Calculated properties

Sb substituting for Si at the coincidence interface of tetragonal WSi2(110) with Si-terminated 3C-SiC(111), one solute per 0.71 nm² of interface, lattice-matched at 4:9 surface cells with a 0.2° twist, mismatch strain of -1.7% and -2.5% taken up by SiC
functional: r2SCAN meta-GGA
remark: not checked against measurements; an idealized interface, with no sites tried inside the SiC
free-surface segregation energy from a substitutional site in bulk WSi2 (negative if bound) (solute on the WSi2 fracture surface): -3.10 eV